First-principles data

hydrogen-decorated oxygen vacancy close to the a-Al₂O₃/bixbyite-In₂O₃(001) interface, 1.9 angstroms inside the Al₂O₃ (amorphous) from interface 1 by HISS (remark: one site in one model; shallow levels aren't counted; the passivant doesn't stay bonded at the defect; includes a wider rearrangement of the stack; its depth differs with its charge) → energetically favored defect charge across the full bandgap of bixbyite In₂O₃ 3 e